ordered HfSe0.75S1.25 [P3m1, #156]
functional: r2SCAN+D3(BJ)
E_form: -1.76 eV atom⁻¹

SrCaSn [F-43m, #216]
functional: r2SCAN meta-GGA
E_form: -0.74 eV atom⁻¹

BaZrSe3 [Cmmm]
functional: DFT (PBEsol)
E_form: -1.60 eV atom⁻¹

PbMgSSe [C2/m]
functional: DFT (PBEsol)
E_form: -0.91 eV atom⁻¹

CaZnOS [P6_3mc, #186]
functional: BLYP
remark: doubtful: it includes the strain energy of another functional's geometry
E_form: -2.07 eV atom⁻¹

MgAs2O6 [P-31m]
functional: r2SCAN meta-GGA
E_form: -1.82 eV atom⁻¹

Ta2HfSi6 [C222, #21]
functional: PET-OMat-S (machine-learned potential)
E_form: -0.45 eV atom⁻¹

HfGeO4 [Cmmm, #65]
functional: DFT-LDA
remark: doubtful: it includes the strain energy of another functional's geometry
E_form: -2.92 eV atom⁻¹